InNbHfC (P-3m1) by OFR2 -> mean density of states in a window of roughly ±0.2 eV centred on EF 0.292 states/eV per atom
PtCo2CuAl4 (R-3m), on the lattice of NiCo2CuAl4 by r2SCAN -> computed VBM–CBM gap 0.0 eV